First-principles data

compound & space group & case & functional & remark & result \\
\hline
NbMoRu6 & P4/mmm, no. 123 & neutral point defect V_Mo, under +2% of biaxial strain in the (001) plane, 32-atom cell & LAK & - & near-Fermi-level density of states (DOS, window half-width ≈ 0.4 eV) 1.127 states/eV per atom \\
ordered FeTe0.5Se1.5 & Pm, no. 6 & - & rSCAN & doubtful: it includes the strain energy of another functional's geometry & formation energy from the elements -0.23 eV/atom \\